According to r2SCAN+U, Ag3CrCl2F6 in C2/m, monoclinic has a per-atom electron population of the occupied Ag(4d) states of 9.7, an occupied Ag 4d band center relative to the Fermi level of -2.30 eV, a per-atom electron population of the occupied Cr(3d) states of 3.7, an occupied Cr 3d band center relative to the Fermi level of -3.06 eV, a per-atom electron population of the occupied Cl(3p) states of 5.4 and an occupied Cl 3p band center relative to the Fermi level of -3.02 eV.
According to r2SCAN, MgZrP2 in R-3m, rhombohedral has a per-atom electron population of the occupied Zr(4d) states of 2.8, a per-atom electron population of the occupied P(3p) states of 4.3 and an occupied P 3p band center relative to the Fermi level of -2.76 eV.
At the r2SCAN level, Rb2CO3 in P21/c, monoclinic shows a per-atom electron population of the occupied Rb(4p) states of 6.0, a barycentre of the filled part of the Rb 4p band referenced to the valence band edge E_v of -9.77 eV, a per-atom electron population of the occupied C(2p) states of 1.4, a barycentre of the filled part of the C 2p band referenced to the valence band edge E_v of -5.60 eV, a per-atom electron population of the occupied O(2p) states of 4.9 and a barycentre of the filled part of the O 2p band referenced to the valence band edge E_v of -2.78 eV.
At the r2SCAN+rVV10 level, NaGaHfCl6 in P-31c shows a per-atom electron population of the occupied Ga(4s) states of 2.0, a barycentre of the filled part of the Ga 4s band referenced to the valence band edge E_v of -2.57 eV, a per-atom electron population of the occupied Ga(4p) states of 0.8, a per-atom electron population of the occupied Hf(5d) states of 2.4, a per-atom electron population of the occupied Cl(3p) states of 5.4 and a barycentre of the filled part of the Cl 3p band referenced to the valence band edge E_v of -2.74 eV.
At the r2SCAN level, NiIr2Sn4 in R-3m, rhombohedral shows a per-atom electron population of the occupied Sn(5p) states of 2.5 and an occupied Sn 5p band center relative to the Fermi level of -3.69 eV.
At the r2SCAN level, Zr5Ga2Sb2 in Cmce, orthorhombic shows a per-atom electron population of the occupied Zr(4d) states of 3.1, an occupied Zr 4d band center relative to the Fermi level of -1.77 eV, a per-atom electron population of the occupied Ga(4s) states of 1.1, an occupied Ga 4s band center relative to the Fermi level of -6.63 eV, a per-atom electron population of the occupied Ga(4p) states of 2.5 and an occupied Ga 4p band center relative to the Fermi level of -2.15 eV.
According to r2SCAN+rVV10, Ba5Ga2Se8 in Cmce, orthorhombic has a per-atom electron population of the occupied Ba(5p) states of 6.0, a barycentre of the filled part of the Ba 5p band referenced to the valence band edge E_v of -12.46 eV, a per-atom electron population of the occupied Ga(4s) states of 1.0, a barycentre of the filled part of the Ga 4s band referenced to the valence band edge E_v of -7.07 eV, a per-atom electron population of the occupied Ga(4p) states of 1.9 and a per-atom electron population of the occupied Se(4p) states of 5.1.
At the r2SCAN level, La3Fe2Pd2Ge4 in Immm, orthorhombic shows a per-atom electron population of the occupied La(5d) states of 2.0, an occupied La 5d band center relative to the Fermi level of -2.51 eV, a per-atom electron population of the occupied La(4f) states of 0.2, an occupied La 4f band center relative to the Fermi level of -1.71 eV, a per-atom electron population of the occupied Fe(3d) states of 6.7 and an occupied Fe 3d band center relative to the Fermi level of -2.64 eV.
According to r2SCAN+rVV10, TaAu3Po4 in P-43m, cubic has a per-atom electron population of the occupied Ta(5d) states of 4.0, a barycentre of the filled part of the Ta 5d band referenced to the valence band edge E_v of -2.34 eV, a per-atom electron population of the occupied Au(5d) states of 9.6, a barycentre of the filled part of the Au 5d band referenced to the valence band edge E_v of -4.53 eV, a per-atom electron population of the occupied Po(6p) states of 4.3 and a barycentre of the filled part of the Po 6p band referenced to the valence band edge E_v of -3.17 eV.
According to r2SCAN+U, LaCr(PO4)2 in P-3, trigonal has a per-atom electron population of the occupied La(5d) states of 1.0, a barycentre of the filled part of the La 5d band referenced to the valence band edge E_v of -3.47 eV, a per-atom electron population of the occupied La(4f) states of 0.2, a barycentre of the filled part of the La 4f band referenced to the valence band edge E_v of -2.29 eV, a per-atom electron population of the occupied Cr(3d) states of 4.0 and a barycentre of the filled part of the Cr 3d band referenced to the valence band edge E_v of -2.15 eV.
At the r2SCAN level, Au6Ga2Al in C2/m shows a per-atom electron population of the occupied Al(3p) states of 2.4 and an occupied Al 3p band center relative to the Fermi level of -4.55 eV.
According to r2SCAN, Zr3Cu4Sn4 in Immm, orthorhombic has a per-atom electron population of the occupied Sn(5p) states of 3.2 and an occupied Sn 5p band center relative to the Fermi level of -3.59 eV.
According to r2SCAN, Ca4ScIn5 in P4/mmm, tetragonal has a per-atom electron population of the occupied Sc(3d) states of 1.8, an occupied Sc 3d band center relative to the Fermi level of -1.61 eV, a per-atom electron population of the occupied In(5s) states of 1.5, an occupied In 5s band center relative to the Fermi level of -5.42 eV, a per-atom electron population of the occupied In(5p) states of 2.7 and an occupied In 5p band center relative to the Fermi level of -1.81 eV.
According to r2SCAN+rVV10, KAuI2Br2 in P21/c has a per-atom electron population of the occupied Br(4p) states of 5.4 and a barycentre of the filled part of the Br 4p band referenced to the valence band edge E_v of -1.99 eV.
At the r2SCAN level, V2Cr8Fe in C2/m, monoclinic shows a per-atom electron population of the occupied V(3d) states of 3.9, an occupied V 3d band center relative to the Fermi level of -1.54 eV, a per-atom electron population of the occupied Cr(3d) states of 5.1, an occupied Cr 3d band center relative to the Fermi level of -2.30 eV, a per-atom electron population of the occupied Fe(3d) states of 6.6 and an occupied Fe 3d band center relative to the Fermi level of -3.71 eV.
According to r2SCAN, Ni7GaSb2As2 in I4/mmm, tetragonal has a per-atom electron population of the occupied Ni(3d) states of 8.9, an occupied Ni 3d band center relative to the Fermi level of -2.04 eV, a per-atom electron population of the occupied Ga(4s) states of 1.3, an occupied Ga 4s band center relative to the Fermi level of -7.55 eV, a per-atom electron population of the occupied Ga(4p) states of 2.6 and an occupied Ga 4p band center relative to the Fermi level of -4.07 eV.
At the r2SCAN level, UReB4 in Cmmm, orthorhombic shows a per-atom electron population of the occupied B(2p) states of 2.3 and an occupied B 2p band center relative to the Fermi level of -5.02 eV.
At the r2SCAN level, Li8TaNb7O24 in R3 shows a per-atom electron population of the occupied Ta(5d) states of 2.3, a barycentre of the filled part of the Ta 5d band referenced to the valence band edge E_v of -3.26 eV, a per-atom electron population of the occupied Nb(4d) states of 2.5, a barycentre of the filled part of the Nb 4d band referenced to the valence band edge E_v of -3.28 eV, a per-atom electron population of the occupied O(2p) states of 4.9 and a barycentre of the filled part of the O 2p band referenced to the valence band edge E_v of -1.85 eV.
At the r2SCAN level, MgCu4Zn2 in I4/mmm, tetragonal shows a per-atom electron population of the occupied Cu(3d) states of 9.8, an occupied Cu 3d band center relative to the Fermi level of -3.23 eV, a per-atom electron population of the occupied Zn(3d) states of 10 and an occupied Zn 3d band center relative to the Fermi level of -7.71 eV.
According to r2SCAN, Zr2TaGa2 in P4/mbm, tetragonal has a per-atom electron population of the occupied Zr(4d) states of 3.1, an occupied Zr 4d band center relative to the Fermi level of -1.57 eV, a per-atom electron population of the occupied Ta(5d) states of 3.8, an occupied Ta 5d band center relative to the Fermi level of -1.29 eV, a per-atom electron population of the occupied Ga(4s) states of 1.1 and an occupied Ga 4s band center relative to the Fermi level of -6.62 eV.
At the r2SCAN+U level, MgFeCr4O8 in Cm, monoclinic shows a per-atom electron population of the occupied Fe(3d) states of 6.2, a barycentre of the filled part of the Fe 3d band referenced to the valence band edge E_v of -3.58 eV, a per-atom electron population of the occupied Cr(3d) states of 4.1, a barycentre of the filled part of the Cr 3d band referenced to the valence band edge E_v of -3.00 eV, a per-atom electron population of the occupied O(2p) states of 5.1 and a barycentre of the filled part of the O 2p band referenced to the valence band edge E_v of -4.53 eV.
At the r2SCAN+rVV10 level, Tl2AgAuTe2 in P-6m2, hexagonal shows a per-atom electron population of the occupied Tl(6s) states of 1.9, an occupied Tl 6s band center relative to the Fermi level of -5.30 eV, a per-atom electron population of the occupied Tl(6p) states of 1.2, a per-atom electron population of the occupied Ag(4d) states of 9.8, an occupied Ag 4d band center relative to the Fermi level of -4.63 eV and a per-atom electron population of the occupied Au(5d) states of 9.7.
At the r2SCAN level, Th2CuSi3 in P-6m2 shows a per-atom electron population of the occupied Th(6d) states of 3.0, an occupied Th 6d band center relative to the Fermi level of -2.88 eV, a per-atom electron population of the occupied Th(5f) states of 0.5, an occupied Th 5f band center relative to the Fermi level of -1.89 eV, a per-atom electron population of the occupied Cu(3d) states of 9.6 and an occupied Cu 3d band center relative to the Fermi level of -3.90 eV.
At the r2SCAN+rVV10 level, Sn4GeSe6 in Cc, monoclinic shows a per-atom electron population of the occupied Se(4p) states of 4.5 and a barycentre of the filled part of the Se 4p band referenced to the valence band edge E_v of -2.98 eV.
According to r2SCAN, Sr3Ni2Ge3 in Cmcm has a per-atom electron population of the occupied Ni(3d) states of 8.9, an occupied Ni 3d band center relative to the Fermi level of -1.79 eV, a per-atom electron population of the occupied Ge(4s) states of 1.7, an occupied Ge 4s band center relative to the Fermi level of -8.28 eV, a per-atom electron population of the occupied Ge(4p) states of 3.5 and an occupied Ge 4p band center relative to the Fermi level of -2.17 eV.
According to r2SCAN+rVV10, Tl4VSe4 in I-42m has a per-atom electron population of the occupied Tl(6s) states of 1.8, an occupied Tl 6s band center relative to the Fermi level of -5.51 eV, a per-atom electron population of the occupied Tl(6p) states of 1.0, a per-atom electron population of the occupied V(3d) states of 3.7, an occupied V 3d band center relative to the Fermi level of -2.41 eV and a per-atom electron population of the occupied Se(4p) states of 4.5.
At the r2SCAN+rVV10 level, KAgScTe3 in P21/m, monoclinic shows a per-atom electron population of the occupied K(3p) states of 6.0, an occupied K 3p band center relative to the Fermi level of -13.81 eV, a per-atom electron population of the occupied Ag(4d) states of 9.8, an occupied Ag 4d band center relative to the Fermi level of -4.15 eV, a per-atom electron population of the occupied Sc(3d) states of 1.7 and an occupied Sc 3d band center relative to the Fermi level of -1.77 eV.
At the r2SCAN level, YCu2AlSi in I4mm, tetragonal shows a per-atom electron population of the occupied Si(3p) states of 3.3 and an occupied Si 3p band center relative to the Fermi level of -3.30 eV.
At the r2SCAN level, CeIr2B2 in Fddd shows a per-atom electron population of the occupied B(2p) states of 2.4 and an occupied B 2p band center relative to the Fermi level of -4.47 eV.
At the r2SCAN level, Ag2PdGaF6 in P-1 shows a per-atom electron population of the occupied Ag(4d) states of 9.9, a barycentre of the filled part of the Ag 4d band referenced to the valence band edge E_v of -1.98 eV, a per-atom electron population of the occupied Pd(4d) states of 8.9, a barycentre of the filled part of the Pd 4d band referenced to the valence band edge E_v of -1.12 eV, a per-atom electron population of the occupied Ga(4s) states of 0.4 and a barycentre of the filled part of the Ga 4s band referenced to the valence band edge E_v of -8.01 eV.
According to r2SCAN, Hf2TiFe2Pd2As4 in Pm, monoclinic has a per-atom electron population of the occupied Hf(5d) states of 3.1, an occupied Hf 5d band center relative to the Fermi level of -3.22 eV, a per-atom electron population of the occupied Ti(3d) states of 3.0, an occupied Ti 3d band center relative to the Fermi level of -2.28 eV, a per-atom electron population of the occupied Fe(3d) states of 6.8 and an occupied Fe 3d band center relative to the Fermi level of -2.78 eV.
At the r2SCAN level, Cs2Gd4Cu4S9 in C2/m shows a per-atom electron population of the occupied Cs(5p) states of 6.0, a barycentre of the filled part of the Cs 5p band referenced to the valence band edge E_v of -8.35 eV, a per-atom electron population of the occupied Gd(5d) states of 1.9, a per-atom electron population of the occupied Gd(4f) states of 7.1, a barycentre of the filled part of the Gd 4f band referenced to the valence band edge E_v of -5.01 eV and a per-atom electron population of the occupied Cu(3d) states of 9.7.